crystal	symmetry	case	method	remark	result	observed
LaMnO3	Pnma	biaxial ε∥ = +0.8%, (001) plane	DFT (PBEsol)	-	density of states within about 0.4 eV of the Fermi level 0.221 states/eV per atom; spin polarisation near the Fermi level 6.76 %; largest spin moment on one atom 3.170 μB; energy relative to the unstrained cell 0.744 meV/atom; mean in-plane stress, positive in tension 1.520 GPa	unstrained LaMnO3 (orthorhombic, Pnma): ordered moment 3.7 μB (for Mn, 4.2 K)
Ti2NbCN2	Amm2	biaxial ε∥ = -0.5%, (100) plane	r2SCAN+rVV10	-	density of states within about 0.4 eV of the Fermi level 0.363 states/eV per atom	-
ordered TiTa1.5Nb1.5C2	P3m1	-1.5% [0001] uniaxial strain	PW91+SOC	doubtful	density of states within about 0.4 eV of the Fermi level 0.580 states/eV per atom	-
Ru4Pt2NiAl7	P4mm	-2.4% [110] uniaxial strain	DFT-LDA	-	density of states within about 0.4 eV of the Fermi level 0.452 states/eV per atom	-
ordered Ta0.5Nb0.5Ru	P4mm	biaxial ε∥ = +1.5%, (110) plane	r2SCAN meta-GGA	-	density of states within about 0.4 eV of the Fermi level 0.745 states/eV per atom; mean in-plane stress, positive in tension 4.580 GPa	-
TaNb3O8	C2/m	at 5 GPa	DFT (PBE)	-	density of states within about 0.4 eV of the Fermi level 0.440 states/eV per atom	-
IrCu3Al8	C222	biaxial ε∥ = +3%, (010) plane	DFT (PBE)	-	density of states within about 0.4 eV of the Fermi level 0.400 states/eV per atom; mean in-plane stress, positive in tension 4.468 GPa	-
TaWMo2N2	P21/m	-	rev-vdW-DF2	-	density of states within about 0.4 eV of the Fermi level 0.325 states/eV per atom	-